First-principles data

## tetragonal AlO [P4<sub>1</sub>2<sub>1</sub>2]
DFT-r2SCAN results
hole mass (harmonic mean over directions): 1.804 m_e
shear modulus (Hill average): 42.49 GPa
Young's modulus (Hill average): 112.5 GPa
elastic constant C11: 123.9 GPa
elastic constant C12: 92.73 GPa

## tetragonal MnCdGe [P4/nmm]
r2SCAN+rVV10 results
formation energy: -0.05 eV per atom

## tetragonal Al<sub>4</sub>NiAgRu<sub>2</sub> [P4mm]
PET-OMat-S (machine-learned potential) results
bulk modulus: 141 GPa

## monoclinic AlGaBP<sub>3</sub> [Cm]
AFQMC results
cohesive energy: 4.295 eV/atom

## orthorhombic Ru<sub>4</sub>Fe<sub>5</sub>Si<sub>3</sub> [Imm2], using the Fe<sub>5</sub>Co<sub>4</sub>Si<sub>3</sub> cell parameters
HISS results
density of states within about 0.4 eV of the Fermi level: 0.121 states/eV per atom
spin polarisation near the Fermi level: 36.95 %
largest spin moment on one atom: 3.358 μB

## rhombohedral BSe [R-3m], under 1 GPa
PBEsol+D3 results
calculated smallest direct gap: 2.870 eV

## body-centered cubic Ta, under biaxial strain of +1% in the (111) plane
EAM (force field) results
energy relative to the unstrained cell: 3.758 meV/atom
mean in-plane stress, positive in tension: 3.443 GPa

## trigonal RuCr<sub>2</sub> [P-3m1]
DFT-PBEsol results
remark: doubtful
transverse speed of sound in a polycrystal: 3.127 km/s
elastic Debye temperature: 453.7 K

## trigonal Al<sub>3</sub>Ni<sub>2</sub>Ru<sub>4</sub>Ti<sub>3</sub> [P-3m1], P-3m1 chemical order, 33% hetero-pairs
OFR2 results
density of states within about 0.4 eV of the Fermi level: 0.401 states/eV per atom
spin polarisation near the Fermi level: 8.79 %
largest spin moment on one atom: 0.330 μB

## monoclinic BiLuH<sub>2</sub>O<sub>2</sub>S<sub>2</sub> [Pm], using the YLuH<sub>2</sub>O<sub>2</sub>S<sub>2</sub> cell parameters
LAK results
remark: doubtful
hole mass (harmonic mean over directions): 0.323 m_e

## tetragonal Ru<sub>2</sub>V<sub>2</sub>Ti<sub>2</sub>TaZr [P-4m2]
DFT-HSE06 results
magnetic moment: 0.00 μB per atom

## monoclinic TaZr<sub>2</sub>Te<sub>6</sub> [C2/m]
rev-vdW-DF2 results
lattice constant a: 15.03 Å
lattice constant b: 3.833 Å
lattice constant c: 9.456 Å
density: 7.278 g/cm³
mean distance to the nearest neighbour: 2.854 Å
β of the conventional cell: 109.0 °

## orthorhombic CoZrSi [Pnma]
DFT-HSE06 results
calculated band gap: 0.00 eV

## trigonal MoCuF<sub>6</sub> [P-3]
WC results
remark: doubtful: it includes the strain energy of another functional's geometry
energy relative to the R-3 order: 228.5 meV/atom

## trigonal Pt<sub>5</sub>SSe<sub>4</sub>Te<sub>5</sub> [P3m1]
r2SCAN+D3(BJ) results
calculated band gap: 0.00 eV

## CdZn4Se3Te2 [Cm], +1.6% biaxial strain in the (001) plane
DFT-r2SCAN results
remark: doubtful
hole mass (harmonic mean over directions): 0.278 m_e

## orthorhombic NiVSi [Pnma], +2.4% [001] uniaxial strain
MACE-MPA-0 (machine-learned potential) results
volume: 12.3 Å³ per atom

## rhombohedral LaHI<sub>2</sub> [R3m]
RS-DDH results
calculated smallest direct gap: 4.250 eV

## chalcopyrite GaCuTe<sub>2</sub> [I-42d], +1.5% [100] uniaxial strain
DFT (LDA) results
calculated band gap: 0.35 eV
expt.: unstrained GaCuTe2 (chalcopyrite, I-42d): band gap 1.23 eV

## monoclinic TiZr<sub>7</sub>Si<sub>8</sub> [Cm]
PET-OMAD-S (machine-learned potential) results
remark: without LO-TO splitting
highest zone-center phonon: 418 cm⁻¹

## Sr2Pb2Mg2P2BiSb [Cm], on the lattice of Sr2Ca2Mg2P2BiSb
HSE12 results
calculated smallest direct gap: 1.255 eV

## orthorhombic Pd<sub>3</sub>CoFe<sub>4</sub>B<sub>4</sub> [Amm2]
DFT-r2SCAN results
formation energy: -0.07 eV per atom

## beta-MoB [Cmcm], -0.8% uniaxial strain along [010]
DFT-PBEsol results
energy relative to the unstrained cell: 0.933 meV/atom
uniaxial stress, positive in tension: -3.489 GPa

## tetragonal Zn<sub>2</sub>Rh<sub>4</sub>HfCd [P4/mmm]
PET-MAD-S 1.6 (machine-learned potential) results
remark: without LO-TO splitting
highest zone-center phonon: 233 cm⁻¹